DFT results

| Formula | Symmetry | System | Method | Remark | E_surf [J m⁻²] |
|---|---|---|---|---|---|
| VZn2 | I4/mmm | (103) face | DFT-r2SCAN | - | 1.6 |
| Zr2Nb2C3 | C2/m | (31-1) face | DFT-r2SCAN | - | 2.0 |
| FeCo6Ga3 | P21/m | (10-2) face | DFT-r2SCAN | - | 1.9 |
| Zr5CuBi3 | P63/mcm | (11-20) face | r2SCAN+rVV10 | - | 1.5 |
| HfCuGeAs | P4/nmm | (113) face | DFT-r2SCAN | - | 1.4 |
| La2MgNi16 | R3m | (01-12) face | DFT-r2SCAN | - | 1.8 |
| Ba2Zn3As2O2 | I4/mmm | (105) face | DFT-r2SCAN | may be polar | 0.8 |
| BaMg5Sn2 | Immm | (011) face | DFT-r2SCAN | - | 0.7 |